Relaxed structures from a DFT study of B on Ge's site in Ge4SeS3 (P-1)

They can include metastable forms and reference structures, such as a clean host or a free molecule. Learned potentials proposed many of the starting structures, and made any amorphous part.

A periodic cell (BGe31S24Se8, charge -1), relaxed in r2SCAN+rVV10 with forces of up to 0.10 eV/Å left:
64
Lattice="2.3529 -11.3034 -0.0003 -11.5463 -0.0593 -0.0006 -3.515 2.8268 -10.6645" pbc="T T T"
Ge -6.89 -7.289 -9.422
Ge -7.983 -1.795 -9.376
Ge -12.505 -7.611 -9.326
Ge -10.122 -4.731 -9.262
Ge -4.177 -4.365 -9.341
Ge -2.4 -2.113 -9.344
Ge -11.592 1.012 -9.349
Ge -5.663 0.997 -9.314
S -3.357 -7.871 -9.102
S -12.595 -5.142 -9.124
S -7.148 -4.954 -9.075
S -10.352 -2.308 -9.098
S -8.083 0.646 -9.079
S -13.94 0.746 -9.058
S -9.225 -7.872 -9.033
S -4.788 -2.056 -9.02
B -2.258 -4.158 -8.02
S -3.676 -4.98 -7.053
Se -6.273 -7.737 -6.96
S -10.971 0.537 -7.022
S -9.817 -5.057 -6.891
Se -1.724 -2.467 -6.925
Se -7.593 -2.116 -6.862
S -5.21 0.694 -6.94
Se -0.573 -7.739 -6.82
Ge -3.695 -7.429 -6.772
Ge -10.755 -1.902 -6.762
Ge -9.589 -7.469 -6.661
Ge -7.419 -4.676 -6.733
Ge -8.589 1.011 -6.737
Ge -2.786 1.001 -6.728
Ge -5.077 -1.715 -6.638
Ge -9.906 -9.582 -3.998
Ge -4.147 -9.488 -3.959
Ge -7.661 -6.772 -3.987
Ge -1.908 -6.709 -3.935
Ge -11.093 -3.915 -3.943
Ge -5.334 -3.83 -3.914
Ge -8.886 -1.13 -3.934
Ge -3.125 -1.083 -3.908
S -7.529 -9.185 -3.684
Se -10.932 -6.441 -3.687
Se -5.155 -6.354 -3.736
Se -12.154 -0.803 -3.731
Se -6.378 -0.712 -3.702
S -1.775 -9.117 -3.647
S -8.722 -3.53 -3.622
S -2.967 -3.475 -3.613
S -4.633 -9.153 -1.59
S 1.187 -9.207 -1.629
S -8.02 -6.375 -1.612
S -2.296 -6.31 -1.559
S -0.017 -3.514 -1.572
S -9.258 -0.691 -1.567
S -5.821 -3.501 -1.547
S -3.499 -0.642 -1.542
Ge -7.037 -9.557 -1.313
Ge -1.229 -9.521 -1.286
Ge -8.206 -3.949 -1.259
Ge -2.41 -3.89 -1.274
Ge -10.36 -6.875 -1.219
Ge -4.671 -6.732 -1.219
Ge -11.624 -1.157 -1.218
Ge -5.873 -1.077 -1.187

A periodic cell (BGe31S24Se8, charge +1), relaxed in r2SCAN+rVV10 with forces of up to 0.10 eV/Å left:
64
Lattice="2.3529 -11.3034 -0.0003 -11.5463 -0.0593 -0.0006 -3.515 2.8268 -10.6645" pbc="T T T"
Ge -4.733 -4.446 -9.717
Ge -2.355 -1.658 -9.566
Ge -1.07 -7.481 -9.391
Ge -6.83 -7.426 -9.388
Ge -7.994 -1.761 -9.404
Ge -10.208 -4.642 -9.282
Ge -11.455 0.98 -9.311
Ge -5.696 1.002 -9.344
S -3.417 -7.867 -9.102
S -7 -4.99 -9.064
S -10.365 -2.248 -9.091
S -4.708 -2.096 -9.111
S -8.087 0.65 -9.051
S -9.188 -7.903 -9.035
S -12.679 -5.058 -8.963
S -13.871 0.64 -9.017
B -2.121 -4.281 -7.621
S -3.708 -4.943 -7.072
Se -1.78 -2.416 -6.993
S -10.944 0.533 -6.976
S -5.198 0.662 -6.968
Se -6.264 -7.752 -6.913
Se -0.565 -7.748 -6.883
S -9.747 -5.052 -6.941
Se -7.556 -2.118 -6.899
Ge -3.695 -7.405 -6.763
Ge -9.574 -7.478 -6.678
Ge -7.381 -4.644 -6.657
Ge -10.755 -1.905 -6.742
Ge -5.04 -1.745 -6.67
Ge -8.554 0.991 -6.672
Ge -2.82 1.017 -6.641
Ge -9.896 -9.571 -3.959
Ge -4.139 -9.511 -3.953
Ge -7.676 -6.782 -3.938
Ge -1.913 -6.747 -3.911
Ge -11.088 -3.893 -3.93
Ge -5.287 -3.855 -3.913
Ge -8.858 -1.135 -3.934
Ge -3.084 -1.132 -3.91
S -7.526 -9.189 -3.663
Se -10.948 -6.433 -3.719
Se -5.165 -6.376 -3.713
Se -12.123 -0.799 -3.727
Se -6.352 -0.73 -3.716
S -1.753 -9.142 -3.646
S -8.711 -3.547 -3.633
S -2.916 -3.521 -3.588
S -4.623 -9.174 -1.583
S 1.167 -9.157 -1.58
S -8.077 -6.373 -1.561
S -5.799 -3.517 -1.557
S -9.239 -0.705 -1.569
S -3.479 -0.671 -1.55
S -2.311 -6.333 -1.487
S 0.001 -3.49 -1.528
Ge -7.013 -9.584 -1.304
Ge -1.224 -9.565 -1.309
Ge -10.443 -6.805 -1.27
Ge -8.183 -3.94 -1.285
Ge -4.721 -6.77 -1.222
Ge -2.41 -3.87 -1.235
Ge -11.604 -1.117 -1.237
Ge -5.866 -1.093 -1.214

A periodic cell (BGe31S24Se8, atomic moments summing to 0.5 μB), relaxed in r2SCAN+rVV10 with forces of up to 0.17 eV/Å left:
64
Lattice="2.3529 -11.3034 -0.0003 -11.5463 -0.0593 -0.0006 -3.515 2.8268 -10.6645" pbc="T T T"
Ge -6.821 -7.416 -9.397
Ge -1.031 -7.445 -9.389
Ge -4.571 -4.523 -9.437
Ge -8.002 -1.778 -9.408
Ge -2.323 -1.731 -9.433
Ge -10.232 -4.671 -9.315
Ge -11.469 0.971 -9.317
Ge -5.686 1.005 -9.342
S -9.184 -7.906 -9.053
S -3.396 -7.867 -9.112
S -12.714 -5.027 -9.093
S -6.975 -4.995 -9.061
S -10.37 -2.264 -9.091
S -4.691 -2.127 -9.052
S -8.092 0.646 -9.064
S -13.885 0.65 -9.043
B -2.131 -4.262 -7.72
S -3.723 -4.966 -7.123
S -9.759 -5.057 -6.971
Se -1.744 -2.44 -6.986
S -10.956 0.526 -6.981
S -5.205 0.681 -6.967
Se -6.266 -7.759 -6.924
Se -0.558 -7.751 -6.894
Se -7.565 -2.122 -6.897
Ge -3.697 -7.436 -6.761
Ge -9.574 -7.472 -6.696
Ge -7.391 -4.655 -6.683
Ge -10.734 -1.918 -6.731
Ge -5.044 -1.735 -6.656
Ge -8.567 0.983 -6.696
Ge -2.814 1.009 -6.678
Ge -9.921 -9.562 -3.969
Ge -4.147 -9.497 -3.952
Ge -7.686 -6.762 -3.959
Ge -11.106 -3.895 -3.954
Ge -1.922 -6.724 -3.938
Ge -5.316 -3.843 -3.93
Ge -8.888 -1.123 -3.938
Ge -3.114 -1.104 -3.915
S -7.544 -9.173 -3.676
S -1.769 -9.129 -3.654
Se -10.947 -6.429 -3.734
Se -5.172 -6.365 -3.739
Se -12.149 -0.786 -3.735
Se -6.377 -0.72 -3.715
S -8.729 -3.528 -3.648
S -2.946 -3.495 -3.626
S -4.636 -9.157 -1.59
S 1.157 -9.155 -1.6
S -8.073 -6.351 -1.59
S -2.313 -6.318 -1.555
S -5.815 -3.506 -1.566
S -0.013 -3.497 -1.568
S -9.258 -0.686 -1.572
S -3.489 -0.655 -1.553
Ge -7.035 -9.56 -1.316
Ge -1.235 -9.535 -1.296
Ge -10.455 -6.791 -1.25
Ge -8.202 -3.932 -1.293
Ge -2.417 -3.888 -1.278
Ge -4.702 -6.742 -1.237
Ge -11.626 -1.128 -1.239
Ge -5.867 -1.086 -1.215

A periodic cell (BGe31S24Se8, charge -1), relaxed in r2SCAN+rVV10:
64
Lattice="2.3529 -11.3034 -0.0003 -11.5463 -0.0593 -0.0006 -3.515 2.8268 -10.6645" pbc="T T T"
Ge -6.837 -7.422 -9.424
Ge -4.576 -4.566 -9.377
Ge -8.015 -1.782 -9.406
Ge -2.24 -1.763 -9.42
Ge -11.42 1.003 -9.432
Ge -10.216 -4.781 -9.298
Ge -5.494 1.042 -9.295
S -9.212 -7.886 -9.152
S -13.819 0.627 -9.18
S -6.993 -4.984 -9.122
S -10.409 -2.314 -9.1
S -4.665 -2.119 -9.145
S -7.951 0.673 -9.091
S -3.111 -7.737 -8.996
S -12.65 -5.321 -9.039
B -1.664 -6.843 -8.157
S -10.879 0.579 -7.09
Se -6.39 -7.768 -6.97
S -9.735 -5.124 -6.973
S -4.223 -4.852 -7.012
Se -1.831 -2.028 -6.961
S -5.038 0.618 -6.985
Se -0.451 -7.878 -6.892
Se -7.523 -2.146 -6.929
Ge -9.492 -7.53 -6.768
Ge -10.87 -1.829 -6.76
Ge -4.97 -1.806 -6.759
Ge -2.619 0.846 -6.799
Ge -8.522 1.046 -6.757
Ge -3.644 -7.205 -6.723
Ge -1.8 -4.996 -6.721
Ge -7.348 -4.687 -6.732
Ge -9.918 -9.54 -4.024
Ge -4.174 -9.497 -3.994
Ge -7.706 -6.779 -3.997
Ge -1.916 -6.738 -3.96
Ge -11.111 -3.897 -4.001
Ge -5.344 -3.85 -3.975
Ge -8.872 -1.141 -4.003
Ge -3.098 -1.087 -4.011
Se -5.198 -6.375 -3.752
Se -12.132 -0.774 -3.79
Se -6.368 -0.72 -3.754
S -7.532 -9.183 -3.708
S -1.794 -9.136 -3.683
Se -10.961 -6.425 -3.734
S -8.73 -3.541 -3.67
S -2.964 -3.486 -3.681
S 1.155 -9.167 -1.657
S -4.658 -9.167 -1.625
S -8.086 -6.374 -1.606
S -2.333 -6.302 -1.58
S -5.812 -3.51 -1.602
S -0.05 -3.474 -1.624
S -9.261 -0.706 -1.643
S -3.479 -0.647 -1.632
Ge -1.23 -9.534 -1.352
Ge -7.055 -9.585 -1.339
Ge -10.458 -6.815 -1.262
Ge -4.71 -6.744 -1.256
Ge -8.201 -3.951 -1.307
Ge -2.434 -3.874 -1.322
Ge -11.651 -1.117 -1.291
Ge -5.85 -1.083 -1.261

A periodic cell (BGe31S24Se8, charge +1), relaxed in r2SCAN+rVV10:
64
Lattice="2.3529 -11.3034 -0.0003 -11.5463 -0.0593 -0.0006 -3.515 2.8268 -10.6645" pbc="T T T"
Ge -6.874 -7.405 -9.527
Ge -2.298 -1.726 -9.509
Ge -4.565 -4.571 -9.407
Ge -8 -1.815 -9.44
Ge -11.452 0.993 -9.424
Ge -10.236 -4.773 -9.297
Ge -5.545 1.014 -9.302
S -9.225 -7.883 -9.121
S -6.955 -4.989 -9.095
S -10.396 -2.33 -9.105
S -4.679 -2.142 -9.111
S -13.863 0.63 -9.126
S -7.974 0.643 -9.1
S -3.137 -7.72 -9.006
S -12.732 -5.327 -8.998
B -1.54 -6.991 -8.506
S -10.879 0.566 -7.081
Se -6.366 -7.807 -7.013
Se -0.553 -7.779 -6.988
S -9.729 -5.079 -6.969
S -4.08 -4.932 -6.966
Se -1.776 -2.076 -7.001
S -5.128 0.628 -6.972
Se -7.532 -2.148 -6.935
Ge -10.776 -1.831 -6.756
Ge -8.513 0.966 -6.754
Ge -9.53 -7.467 -6.749
Ge -7.35 -4.668 -6.7
Ge -5.015 -1.792 -6.713
Ge -2.759 0.949 -6.748
Ge -3.951 -7.303 -6.529
Ge -1.752 -4.538 -6.528
Ge -9.878 -9.571 -4.02
Ge -4.15 -9.516 -3.963
Ge -7.701 -6.801 -3.956
Ge -11.063 -3.91 -3.978
Ge -5.329 -3.849 -3.97
Ge -8.842 -1.146 -3.985
Ge -3.07 -1.077 -3.978
Ge -1.935 -6.717 -3.917
Se -10.964 -6.439 -3.768
Se -5.185 -6.382 -3.756
Se -12.103 -0.792 -3.788
Se -6.332 -0.732 -3.755
S -7.505 -9.198 -3.693
S -1.777 -9.121 -3.696
S -8.691 -3.556 -3.675
S -2.937 -3.485 -3.689
S 1.175 -9.174 -1.66
S -4.629 -9.185 -1.596
S -8.079 -6.39 -1.594
S -2.311 -6.308 -1.555
S -5.783 -3.529 -1.599
S -0.012 -3.493 -1.611
S -9.23 -0.73 -1.63
S -3.456 -0.65 -1.614
Ge -1.2 -9.538 -1.363
Ge -7.038 -9.616 -1.327
Ge -10.457 -6.833 -1.298
Ge -8.179 -3.958 -1.32
Ge -2.401 -3.876 -1.32
Ge -11.623 -1.12 -1.288
Ge -5.831 -1.104 -1.268
Ge -4.687 -6.767 -1.25

A periodic cell (BGe31S24Se8, atomic moments summing to 0.5 μB), relaxed in r2SCAN+rVV10 with forces of up to 0.11 eV/Å left:
64
Lattice="2.3529 -11.3034 -0.0003 -11.5463 -0.0593 -0.0006 -3.515 2.8268 -10.6645" pbc="T T T"
Ge -6.866 -7.416 -9.476
Ge -2.262 -1.751 -9.46
Ge -4.573 -4.58 -9.413
Ge -8.017 -1.785 -9.444
Ge -11.441 0.988 -9.42
Ge -10.24 -4.77 -9.348
Ge -5.537 1.035 -9.335
S -9.229 -7.897 -9.131
S -6.973 -4.992 -9.112
S -10.406 -2.317 -9.111
S -4.654 -2.146 -9.127
S -13.843 0.623 -9.141
S -7.982 0.671 -9.105
S -3.149 -7.738 -9
S -12.706 -5.324 -9.03
B -1.548 -6.986 -8.456
S -10.88 0.571 -7.075
Se -6.377 -7.803 -6.986
S -9.746 -5.088 -7.003
S -4.083 -4.934 -7.039
Se -1.782 -2.091 -6.975
S -5.098 0.632 -7
Se -0.561 -7.784 -6.917
Se -7.536 -2.15 -6.948
Ge -9.571 -7.492 -6.76
Ge -10.797 -1.831 -6.762
Ge -8.514 0.979 -6.756
Ge -2.707 0.959 -6.772
Ge -3.869 -7.318 -6.687
Ge -7.369 -4.68 -6.723
Ge -1.708 -4.66 -6.71
Ge -5.007 -1.783 -6.739
Ge -9.912 -9.541 -4.003
Ge -4.162 -9.508 -3.972
Ge -7.697 -6.791 -3.971
Ge -1.925 -6.731 -3.952
Ge -11.087 -3.893 -3.981
Ge -5.327 -3.847 -3.968
Ge -8.856 -1.135 -3.983
Ge -3.083 -1.082 -3.972
Se -5.183 -6.373 -3.75
Se -12.121 -0.76 -3.766
S -7.535 -9.19 -3.677
S -1.793 -9.138 -3.671
Se -10.957 -6.41 -3.72
S -8.711 -3.543 -3.67
S -2.952 -3.485 -3.666
Se -6.346 -0.725 -3.746
S -4.64 -9.172 -1.599
S 1.167 -9.175 -1.628
S -8.078 -6.372 -1.596
S -2.325 -6.3 -1.578
S -5.793 -3.522 -1.596
S -0.026 -3.492 -1.606
S -9.242 -0.713 -1.626
S -3.469 -0.644 -1.604
Ge -7.036 -9.6 -1.315
Ge -1.214 -9.534 -1.334
Ge -4.699 -6.752 -1.254
Ge -8.184 -3.946 -1.311
Ge -2.412 -3.873 -1.308
Ge -11.623 -1.125 -1.275
Ge -5.84 -1.095 -1.255
Ge -10.443 -6.827 -1.249

A periodic cell (BGe31S24Se8, charge -1), relaxed in r2SCAN+rVV10 with forces of up to 0.16 eV/Å left:
64
Lattice="2.3529 -11.3034 -0.0003 -11.5463 -0.0593 -0.0006 -3.515 2.8268 -10.6645" pbc="T T T"
Ge -6.836 -7.422 -9.396
Ge -1.111 -7.421 -9.365
Ge -10.318 -4.659 -9.353
Ge -2.248 -1.785 -9.42
Ge -8.035 -1.749 -9.442
Ge -11.46 1.006 -9.361
Ge -4.521 -4.634 -9.325
Ge -5.711 1.079 -9.346
S -9.219 -7.871 -9.066
S -10.405 -2.229 -9.091
S -4.616 -2.209 -9.074
S -13.854 0.587 -9.086
S -8.097 0.669 -9.052
S -3.477 -7.817 -9.009
S -12.708 -5.064 -9.031
S -6.93 -5.003 -9.011
S -9.775 -5.054 -6.992
S -4.009 -5.001 -6.954
S -10.95 0.589 -6.993
S -5.176 0.649 -7.007
Se -6.381 -7.793 -6.886
Se -0.576 -7.779 -6.892
Se -7.52 -2.132 -6.935
Se -1.757 -2.118 -6.922
Ge -9.603 -7.459 -6.693
Ge -7.406 -4.653 -6.653
Ge -10.785 -1.814 -6.711
Ge -4.996 -1.767 -6.686
Ge -8.581 0.982 -6.667
Ge -2.817 1.003 -6.699
Ge -3.867 -7.413 -6.635
Ge -1.633 -4.636 -6.649
Ge -10.002 -9.71 -4.003
Ge -8.855 -1.119 -3.951
Ge -4.219 -9.449 -3.895
Ge -7.736 -6.821 -3.908
Ge -11.081 -3.872 -3.941
Ge -5.111 -3.816 -3.949
Ge -2.933 -0.546 -3.93
Ge -2.089 -6.543 -3.839
Se -11.064 -6.403 -3.763
Se -6.355 -0.673 -3.764
S -1.874 -9.053 -3.657
Se -5.248 -6.352 -3.662
S -2.751 -3.752 -3.666
S -8.666 -3.532 -3.675
Se -11.97 -0.874 -3.727
S -7.499 -9.191 -3.64
B -0.719 -10.067 -2.564
S 0.81 -9.264 -1.761
S -8.198 -6.392 -1.566
S 0.053 -3.563 -1.557
S -5.721 -3.434 -1.598
S -9.19 -0.722 -1.566
S -3.553 -0.336 -1.573
S -4.659 -9.164 -1.521
S -2.333 -6.372 -1.456
Ge -7.046 -9.59 -1.315
Ge 0.907 -6.75 -1.313
Ge -8.142 -3.93 -1.336
Ge -2.396 -3.905 -1.345
Ge -5.91 -0.976 -1.296
Ge -4.726 -6.751 -1.178
Ge -11.573 -1.188 -1.219

A periodic cell (BGe31S24Se8, charge +1), relaxed in r2SCAN+rVV10:
64
Lattice="2.3529 -11.3034 -0.0003 -11.5463 -0.0593 -0.0006 -3.515 2.8268 -10.6645" pbc="T T T"
Ge -6.832 -7.399 -9.395
Ge -1.108 -7.412 -9.351
Ge -2.278 -1.765 -9.415
Ge -8.044 -1.748 -9.422
Ge -11.448 1.022 -9.354
Ge -10.322 -4.636 -9.343
Ge -4.539 -4.628 -9.329
Ge -5.688 1.077 -9.314
S -9.221 -7.856 -9.08
S -10.421 -2.206 -9.084
S -4.646 -2.186 -9.084
S -13.848 0.601 -9.094
S -8.082 0.676 -9.07
S -3.469 -7.82 -9.029
S -12.716 -5.057 -9.041
S -6.945 -4.985 -9.027
S -9.8 -5.037 -6.989
S -4.027 -4.991 -6.97
S -10.936 0.609 -6.994
S -5.157 0.645 -6.981
Se -6.376 -7.779 -6.897
Se -0.573 -7.793 -6.88
Se -7.545 -2.121 -6.929
Se -1.761 -2.132 -6.916
Ge -9.605 -7.438 -6.715
Ge -3.869 -7.399 -6.666
Ge -1.653 -4.657 -6.681
Ge -7.426 -4.648 -6.668
Ge -10.778 -1.801 -6.715
Ge -5.033 -1.766 -6.723
Ge -8.561 1.002 -6.705
Ge -2.778 0.987 -6.73
Ge -9.843 -9.6 -4.088
Ge -2.985 -1.187 -4.122
Ge -11.078 -3.861 -3.976
Ge -8.888 -1.118 -3.979
Ge -4.191 -9.515 -3.928
Ge -7.737 -6.749 -3.903
Ge -1.924 -6.689 -3.893
Ge -5.324 -3.831 -3.928
Se -10.979 -6.398 -3.757
Se -6.375 -0.711 -3.774
Se -5.236 -6.344 -3.662
S -8.704 -3.513 -3.666
Se -12.072 -0.803 -3.746
S -7.551 -9.16 -3.591
S -2.915 -3.533 -3.622
S -1.75 -9.162 -3.528
B -0.787 -9.933 -2.188
S 0.836 -9.238 -1.678
S -3.457 -0.357 -1.654
S -4.62 -9.169 -1.573
S 0.021 -3.527 -1.582
S -5.798 -3.421 -1.576
S -9.219 -0.715 -1.583
S -8.18 -6.342 -1.55
S -2.3 -6.318 -1.529
Ge 0.955 -6.668 -1.282
Ge -8.208 -3.885 -1.293
Ge -2.378 -3.895 -1.25
Ge -5.909 -0.969 -1.303
Ge -6.99 -9.609 -1.229
Ge -4.689 -6.741 -1.186
Ge -11.587 -1.162 -1.192

A periodic cell (BGe31S24Se8, atomic moments summing to 0.5 μB), relaxed in r2SCAN+rVV10 with forces of up to 0.12 eV/Å left:
64
Lattice="2.3529 -11.3034 -0.0003 -11.5463 -0.0593 -0.0006 -3.515 2.8268 -10.6645" pbc="T T T"
Ge -6.832 -7.394 -9.414
Ge -1.099 -7.414 -9.393
Ge -2.26 -1.769 -9.426
Ge -8.039 -1.747 -9.422
Ge -11.45 1.006 -9.357
Ge -5.697 1.063 -9.353
Ge -10.314 -4.653 -9.35
Ge -4.54 -4.635 -9.347
S -9.205 -7.871 -9.083
S -12.705 -5.061 -9.055
S -10.409 -2.221 -9.08
S -4.627 -2.202 -9.081
S -13.847 0.596 -9.086
S -8.089 0.678 -9.066
S -3.46 -7.832 -9.048
S -6.941 -4.982 -9.031
S -9.778 -5.036 -6.992
S -4.003 -5.009 -6.99
S -10.933 0.613 -7
S -5.155 0.642 -7.014
Se -6.357 -7.791 -6.917
Se -0.557 -7.792 -6.915
Se -7.541 -2.136 -6.928
Se -1.758 -2.138 -6.932
Ge -9.597 -7.441 -6.712
Ge -3.848 -7.413 -6.68
Ge -7.408 -4.658 -6.665
Ge -1.632 -4.659 -6.682
Ge -10.791 -1.796 -6.712
Ge -5.025 -1.762 -6.715
Ge -8.558 0.994 -6.685
Ge -2.778 0.989 -6.71
Ge -9.896 -9.587 -4.005
Ge -11.097 -3.872 -3.955
Ge -3.036 -1.084 -3.961
Ge -4.15 -9.46 -3.914
Ge -7.741 -6.769 -3.902
Ge -1.976 -6.72 -3.874
Ge -5.317 -3.813 -3.92
Ge -8.881 -1.112 -3.945
Se -11.003 -6.402 -3.743
Se -5.239 -6.332 -3.677
Se -12.076 -0.797 -3.72
Se -6.373 -0.674 -3.74
S -7.529 -9.172 -3.619
S -1.728 -9.177 -3.632
S -8.715 -3.52 -3.646
S -2.922 -3.526 -3.63
B -0.788 -9.935 -2.242
S 0.847 -9.237 -1.699
S -4.617 -9.144 -1.552
S -8.182 -6.361 -1.551
S 0 -3.523 -1.57
S -5.789 -3.421 -1.565
S -9.215 -0.697 -1.565
S -3.482 -0.368 -1.649
S -2.333 -6.316 -1.522
Ge -7 -9.58 -1.27
Ge 0.94 -6.714 -1.261
Ge -8.197 -3.904 -1.287
Ge -2.405 -3.878 -1.283
Ge -5.904 -0.96 -1.255
Ge -4.715 -6.727 -1.193
Ge -11.595 -1.151 -1.217

A periodic cell (BGe71S54Se18, charge -1), relaxed in r2SCAN+rVV10:
144
Lattice="6.8548 8.5378 -10.6638 6.9353 8.5062 10.6651 10.3842 -8.4173 -10.6642" pbc="T T T"
Ge 17.416 1.096 -20.028
Se 17.823 0.825 -17.545
Ge 14.681 1.166 -17.438
Ge 14.244 -0.889 -14.618
Ge 16.475 1.884 -14.593
Ge 13.083 4.758 -14.606
Ge 18.832 4.78 -14.6
Se 14.405 -3.421 -14.4
Se 13.229 2.233 -14.407
Se 18.992 2.25 -14.363
S 16.612 -0.523 -14.31
S 15.446 5.106 -14.285
S 21.206 5.138 -14.307
S 11.504 -3.428 -12.281
S 13.743 -0.583 -12.252
S 10.317 2.23 -12.254
S 16.064 2.274 -12.228
S 12.574 5.068 -12.239
S 18.347 5.102 -12.234
Ge 11.355 -0.993 -11.965
Ge 10.189 4.649 -11.953
Ge 13.681 1.835 -11.903
Ge 15.956 4.699 -11.932
Ge 12.518 7.483 -11.892
Ge 18.282 7.525 -11.911
Ge 9.163 -2.075 -9.361
Ge 15.103 -1.667 -9.421
Ge 11.52 1.131 -9.372
Ge 8.159 3.94 -9.366
Ge 13.884 3.994 -9.403
Ge 19.671 4.046 -9.411
Ge 22.025 6.82 -9.354
Ge 12.921 -4.575 -9.297
Ge 17.398 1.171 -9.35
Ge 10.461 6.784 -9.329
Ge 16.233 6.842 -9.346
S 10.519 -5.015 -9.14
S 12.728 -2.163 -9.109
S 15.009 0.749 -9.073
S 9.197 0.835 -9.099
S 11.522 3.577 -9.06
S 17.295 3.598 -9.07
S 13.846 6.415 -9.057
S 19.629 6.465 -9.074
S 16.097 9.246 -9.054
S 21.969 9.25 -9.116
S 8.081 6.39 -9.032
S 10.352 9.209 -9.044
B 9.284 -4.094 -8.043
S 7.863 -4.931 -7.077
S 12.111 0.636 -7.028
S 6.365 0.736 -6.977
S 5.209 6.351 -6.989
S 10.988 6.371 -6.974
S 16.768 6.418 -6.997
Se 19.058 9.361 -6.955
Se 9.832 -2.421 -6.934
Se 15.553 -2.044 -6.925
Se 8.609 3.591 -6.876
Se 14.383 3.589 -6.928
Se 20.159 3.648 -6.928
Se 13.202 9.245 -6.902
Ge 12.328 -1.789 -6.764
Ge 8.779 1.045 -6.788
Ge 6.476 -1.667 -6.691
Ge 14.477 1.044 -6.712
Ge 5.353 3.941 -6.702
Ge 11.121 3.963 -6.697
Ge 16.898 4.004 -6.704
Ge 7.584 6.705 -6.665
Ge 13.363 6.718 -6.688
Ge 19.146 6.822 -6.713
Ge 9.952 9.616 -6.677
Ge 15.708 9.659 -6.694
Ge 5.047 1.868 -3.954
Ge 10.806 1.883 -3.982
Ge 16.591 1.905 -3.986
Ge 13.046 4.651 -3.956
Ge 18.833 4.684 -3.977
Ge 9.641 7.536 -3.954
Ge 15.416 7.573 -3.965
Ge 17.653 10.341 -3.971
Ge 8.435 -1.037 -3.928
Ge 14.209 -0.998 -3.941
Ge 7.291 4.625 -3.945
Ge 11.882 10.308 -3.94
Ge 14.239 13.207 -3.95
Se 10.944 -0.647 -3.752
Se 15.559 5.04 -3.754
Se 5.184 -0.662 -3.721
Se 16.724 -0.622 -3.73
S 13.175 2.246 -3.671
S 18.967 2.274 -3.677
Se 9.796 5.014 -3.708
S 12.009 7.904 -3.658
S 17.787 7.938 -3.669
Se 14.387 10.685 -3.699
S 7.417 2.221 -3.646
S 16.609 13.579 -3.644
S 2.266 -0.649 -1.58
S 8.037 -0.613 -1.564
S 13.805 -0.579 -1.581
S 4.545 2.183 -1.588
S 10.324 2.194 -1.601
S 16.109 2.209 -1.627
S 6.868 5.042 -1.58
S 12.655 5.058 -1.588
S 9.145 7.86 -1.585
S 14.931 7.864 -1.597
S 11.465 10.715 -1.572
S 13.742 13.532 -1.583
Ge 2.152 1.781 -1.317
Ge 7.938 1.814 -1.288
Ge 13.698 1.846 -1.3
Ge 16.084 4.611 -1.282
Ge 6.76 7.463 -1.293
Ge 12.543 7.478 -1.301
Ge 11.355 13.134 -1.288
Ge 4.496 4.602 -1.249
Ge 10.287 4.608 -1.205
Ge 9.093 10.274 -1.219
Ge 14.887 10.273 -1.196
Ge 13.682 15.945 -1.242
Ge 11.606 1.277 1.239
Ge 5.871 1.118 1.278
Ge 14.296 4.19 1.296
Ge 10.47 6.79 1.278
Ge 12.805 9.619 1.333
Ge 8.23 3.909 1.354
S 5.796 3.522 1.625
S 11.396 3.601 1.556
S 8.089 6.344 1.597
S 13.715 6.506 1.596
S 10.405 9.221 1.594
S 12.703 12.047 1.602
S 2.95 3.484 3.721
S 8.654 3.527 3.724
S 7.542 9.167 3.669
Se 10.902 6.422 3.768
Ge 11.059 3.865 3.874
Ge 5.334 3.846 3.992
Ge 7.687 6.76 3.956
Ge 9.92 9.531 3.958
Ge 9.609 7.443 6.721
